Computed values

r2SCAN+rVV10//rev-vdW-DF2 predicts that Hf(NH2)F2 adsorbed on Hf/N-terminated HfN(100) (remark: the same calculation in rev-vdW-DF2 missed its lab check) has a reaction energy to form it from solid hafnium and gaseous HF, NH3 and H2 of -6.52 eV.

optB88-vdW//rev-vdW-DF2 predicts that CH3CH2CH2CH2 adsorbed on Al/Ru-terminated RuAl(110) (remark: the same calculation in rev-vdW-DF2 missed its lab check) has a formation energy relative to CH4(g) and H2(g) of 1.92 eV.

r2SCAN+rVV10//rev-vdW-DF2 gives SiH3SiH2 on Ru(0001) with 1.3 hfac nm⁻² preadsorbed (1.59 nm² cell, hfac: hexafluoroacetylacetonate) (remark: the same calculation in rev-vdW-DF2 missed its lab check on clean surfaces; a bond is so stretched that an adsorbate may be little more than its pieces; an adsorbed state may be short-lived) a formation energy relative to SiH4(g) and H2(g) of -5.33 eV.

r2SCAN+rVV10//rev-vdW-DF2 predicts that BH2 adsorbed on Rh(211) with an Cl precoverage of 5.6 nm⁻² (slab area 1.07 × 10⁻¹⁴ cm² per cell) (remark: the same calculation in rev-vdW-DF2 missed its lab check on clean surfaces; the slab's lower magnetic state isn't used) has a formation energy relative to BH3(g) and H2(g) of -2.32 eV and a change in adsorbate binding energy from the clean surface (positive = weakened, negative = strengthened) of 0.53 eV.

hybrid DFT (HSE06) predicts that interstitial Cl in non-crystalline Ga-Zn oxide of metal ratio Ga:Zn = 1:2 (mean over sites, EF = E_CBM, vs. ½Cl2) (remark: a learned potential made the glass; not checked against measurements) has an E_f (q = -1) of -1.60 eV.

rev-vdW-DF2 gives Al(dmap)(CH3) adsorbed on Al-terminated θ-CuAl2(001) precovered with 3.3 dmap per nm² (1.83 nm² cell, dmap: 1-dimethylamino-2-propoxide) (remark: this method missed its lab check on clean surfaces) a reaction energy of formation from solid aluminum and the gases CH4, H2O, NH3 and H2 of 4.75 eV.

DFT (r2SCAN) gives a Si vacancy near the interface of nitrided SiO2 on the polar faces of 4H-SiC (3.2 Å into the 4H-SiC from interface 1, the Si face, (0001), of 4H-SiC against nitrided SiO2, at a site bonded to 4 C, Fermi level at the VBM of 4H-SiC, against Si) (remark: one site in one model; the defect moves or rebonds away from this site; a broken-symmetry spin state; not checked against measurements) an E_f (q = 0) of 6.81 eV.

hybrid DFT (HSE06) predicts that O_i close to the Ge(001)–Al2O3 boundary (0.1 Å into the amorphous Al2O3 from interface 2, the lower (001) face of Ge against Al2O3, bonded to 1 Al + 2 Ge at charge 0, bonded to 2 Ge at charge -2, Fermi level at the VBM of Ge, against O2 molecules) (remark: one site in one model; includes a wider rearrangement of the stack; its rebonding leaves an atom further out short of a bond; the defect moves or rebonds away from this site; not converged with the cell's size; not checked against measurements) has an E_f (q = -1) of -0.13 eV and an E_f (q = -2) of 0.32 eV.

optB88-vdW//rev-vdW-DF2 gives CH3CH2C adsorbed on η2-CuAl(001) terminated by Al and Cu (axes b < c < a) (remark: the same calculation in rev-vdW-DF2 missed its lab check) a formation energy relative to CH4(g) and H2(g) of 2.57 eV.

RPBE//rev-vdW-DF2 gives the CCHCCH(O)CH2CH2CC/Ir(100) adsorption system (remark: the same calculation in rev-vdW-DF2 missed its lab check) a ΔEf (vs. CH4(g), H2O(g), H2(g)) of 10.27 eV.

hybrid DFT (HSE06) gives near-interface N_O in an a-Al2O3/a-InGaZnO4 stack (1.8 Å into the amorphous InGaZnO4 from interface 2, at a site bonded to 2 In + 2 Zn, Fermi level at the VBM of amorphous InGaZnO4, against N2 molecules and O2 molecules) (remark: one site in one model; not checked against measurements) an E_f (q = +1) of 3.30 eV, an E_f (q = 0) of 4.90 eV and an E_f (q = -1) of 6.51 eV.

HISS gives an O vacancy near the amorphous SiO2/β-Ga2O3(010) interface (0.9 Å into the β-Ga2O3 from interface 1, at a site bonded to 3 Ga, Fermi level at the VBM of β-Ga2O3, against O2 molecules) (remark: one site in one model; not checked against measurements) an E_f (q = +2) of -2.42 eV, an E_f (q = +1) of 1.39 eV and an E_f (q = 0) of 4.73 eV.

r2SCAN+rVV10 predicts that an O vacancy near the a-Al2O3/monolayer-WSe2 interface (interface 1, 5.8 Å into a-Al2O3, site CN = 4 (Al), εF at VBM of ML-WSe2, μ set by the O2 molecule) (remark: one site in one model; an unsure charge correction; a lower structure may be missing; not checked against measurements) has an E_f (q = +2) of 3.28 eV.

hybrid DFT (HSE06) gives interstitial H near the interface of non-crystalline Al2O3 on β-Ga2O3(-201) (4.7 Å into the amorphous Al2O3 from interface 1, bonded to 1 O at charge +1, bonded to 2 Al at charge -1, Fermi level at the VBM of β-Ga2O3, against H2 molecules) (remark: one site in one model; its depth differs with its charge; not checked against measurements) an E_f (q = +1) of -3.99 eV.

hybrid DFT (HSE06) predicts that a Ge vacancy near the interface of SiO2 on Si0.5Ge0.5(001) strained to Si (2.1 Å into the Si0.5Ge0.5 from interface 1, at a site bonded to 2 Ge + 2 Si, Fermi level at the VBM of Si0.5Ge0.5, against Ge) (remark: one site in one model; the defect moves or rebonds away from this site; the carrier is trapped on other atoms nearby; its rebonding leaves an atom further out short of a bond; not checked against measurements) has an E_f (q = -1) of 2.06 eV.

HISS predicts that interstitial H near the interface of ZrO2/SiO2 on Si(001) (0.3 Å into the amorphous SiO2 from interface 4, the lower (001) face of Si against SiO2, bonded to 1 O at charge +1, bonded to 1 Si at charge -1, Fermi level at the VBM of Si, against H2 molecules) (remark: one site in one model; not checked against measurements) has an E_f (q = 0) of 1.75 eV.

rev-vdW-DF2 gives ZrF adsorbed on Al-terminated D023-ZrAl3(110) (remark: this method missed its lab check) a formation energy E_f with respect to solid zirconium and gaseous HF and H2 of -2.05 eV.

r2SCAN+rVV10//rev-vdW-DF2 predicts that Al(CH3CH(CH2)CH3)Cp adsorbed on Al-terminated NiAl(100) (remark: the same calculation in rev-vdW-DF2 missed its lab check; an adsorbate's ring lies on the surface, and has nearly left its metal; some starts fell apart, so it may be short-lived) has a formation energy E_f with respect to solid aluminum and gaseous CH4 and H2 of 7.07 eV.

RPBE//rev-vdW-DF2 predicts that atomic Ni adsorbed on Si-terminated NiSi2(111) precovered with 5.2 CH3 per nm² (1.15 nm² cell) (remark: the same calculation in rev-vdW-DF2 missed its lab check on clean surfaces) has a ΔE_form vs. Ni(s) of -0.42 eV and a change in adsorbate binding energy from the clean surface (positive = weakened, negative = strengthened) of -0.02 eV.

DFT (r2SCAN) predicts that the Si_Ga substitutional defect near the SiO2/GaN interface, polar-face model (3.3 Å into the GaN from interface 1, the Ga face, (0001), of GaN against SiO2, at a site bonded to 4 N, Fermi level at the VBM of GaN, against Si and α-Ga) (remark: one site in one model; not checked against measurements) has an E_f (q = +1) of -2.54 eV, an E_f (q = 0) of -0.30 eV and an E_f (q = -1) of 2.68 eV.

hybrid DFT (HSE06) gives the Cl_O defect in a-Ga-Zn-O (Ga/Zn = 1/5) (mean over sites, Fermi level at the conduction band minimum, against ½Cl2 and ½O2) (remark: a learned potential made the glass; not checked against measurements) an E_f (q = +1) of 1.71 eV.

HSE06 (relaxed in HSE06) gives interstitial O in non-crystalline In-Ga oxide of metal ratio In:Ga = 1:1 (site whose q = 0 relaxed structure is a peroxide, cation distances 1.90 Å (Ga), 2.18 Å (In) and 2.53 Å (In) for one O, 2.13 and 2.43 Å (both In) for the other, n-type limit with EF at the CBM, ½O2 reservoir) (remark: a learned potential made the glass; not checked against measurements, and a related check on crystals missed; one site in one model) an E_f (q = -2) of -1.20 eV.

DFT (r2SCAN) gives the Cl_O defect in a-In-Zn-O (In/Zn = 1/1) (O position with first-shell In at 2.08, 2.12, 2.15 Å in the undefected host, EF at the CB minimum, (1/2)Cl2 and (1/2)O2 as energy references) (remark: a learned potential made the glass; not checked against measurements; one site in one model; may include the glass's own relaxation; includes a lasting rearrangement of the glass) an E_f (q = +1) of 0.68 eV.

HISS predicts that extra Ga atom at an interstitial site near the amorphous Al2O3/amorphous InGa3Zn2O8 interface (6.8 Å into the amorphous InGa3Zn2O8 from interface 1, bonded to 4 O at charge +3, bonded to 1 In + 3 O at charge +1, Fermi level at the VBM of amorphous InGa3Zn2O8, against α-Ga) (remark: one site in one model; includes a wider rearrangement of the stack; a hybrid's energy for a metal is a doubtful reference; not checked against measurements) has an E_f (q = +2) of -5.67 eV.

hybrid DFT (HSE06) predicts that a Ga vacancy near the interface of Si3N4 on the polar faces of Al0.25Ga0.75N (3.9 Å into the Al0.25Ga0.75N from interface 2, the N face, (000-1), of Al0.25Ga0.75N against Si3N4, at a site bonded to 4 N, Fermi level at the VBM of Al0.25Ga0.75N, against α-Ga) (remark: one site in one model; the defect moves or rebonds away from this site; a hybrid's energy for a metal is a doubtful reference; not checked against measurements) has an E_f (q = +4) of 4.11 eV, an E_f (q = +3) of 4.39 eV, an E_f (q = +2) of 5.60 eV and an E_f (q = -2) of 11.16 eV.

rev-vdW-DF2 gives Ti(N(CH3)2)3Cp adsorbed on Si-terminated C54-TiSi2(111) precovered with 3.3 N(CH3)2 per nm² (slab area 1.82 × 10⁻¹⁴ cm² per cell) (remark: this method missed its lab check on clean surfaces) a formation energy relative to gas-phase Ti(N(CH3)2)3Cp of -0.69 eV.

r2SCAN+rVV10//rev-vdW-DF2 gives SiH2CH3 at Ni-terminated Ni2Si(100) (δ phase, b < a < c axis convention) precovered by 5.7 Cl per nm² (slab area 1.05 × 10⁻¹⁴ cm² per cell) (remark: the same calculation in rev-vdW-DF2 missed its lab check on clean surfaces; the layer rearranges into a higher form than its reference, and a lower one may exist) a ΔEf (vs. CH4(g), SiH4(g), H2(g)) of -1.35 eV and a change in adsorbate binding energy from the clean surface (positive = weakened, negative = strengthened) of 0.70 eV.

optB88-vdW//rev-vdW-DF2 predicts that NH2(ads) on C6H6-precovered Mo(321) with a C6H6 areal density of 1.2 × 10^14 cm⁻² (slab area 1.67 × 10⁻¹⁴ cm² per cell) (remark: the same calculation in rev-vdW-DF2 missed its lab check on clean surfaces) has a formation energy relative to NH3(g) and H2(g) of -1.72 eV.

DD-PBE0 predicts that interstitial fluorine in amorphous indium gallium zinc oxide (In:Ga:Zn = 3:1:2) (site where it relaxes to a fluoride ion in the -1 charge state, d(F–In) = 2.27, 2.28, 2.44 Å, EF = EC, μ_F = ½E(F2)) (remark: a learned potential made the glass; not checked against measurements; one site in one model; includes a lasting rearrangement of the glass) has an E_f (q = -1) of -3.17 eV.

HISS predicts that a near-interface interstitial O atom in the Al2SiO5-on-GaN(0001) stack (1.3 Å into the GaN from interface 2, the N face, (000-1), of GaN against Al2SiO5, bonded to 4 Ga at charge +2, bonded to 3 Ga at charge -2, Fermi level at the VBM of GaN, against O2 molecules) (remark: one site in one model; includes a wider rearrangement of the stack; the defect moves or rebonds away from this site; its depth differs with its charge; not checked against measurements) has an E_f (q = +2) of -3.08 eV.

RPBE//rev-vdW-DF2 gives Ir(CO) adsorbed on Si-terminated IrSi(011) (axes b < a < c) precovered with 15.3 Si per nm² (1.57 nm² cell) (remark: the same calculation in rev-vdW-DF2 missed its lab check on clean surfaces; the surface itself rearranges; the layer rearranges into a lower form than its reference; an adsorbed state may be short-lived; the layer is metastable) a reaction energy to form it from solid iridium and gaseous CH4, H2O and H2 of 0.58 eV and a change in adsorbate binding energy from the clean surface (positive = weakened, negative = strengthened) of -1.03 eV.